Computed values

trigonal AuCu3Sn4 (P-3m1, #164) / PBEsol (remark: without LO-TO splitting) / top optical phonon: 233 cm-1
Al2Ga3N3As2 (C2), +3% biaxial strain in the (001) plane / SevenNet-0 (machine-learned potential) / volume: 15.8 Å³/atom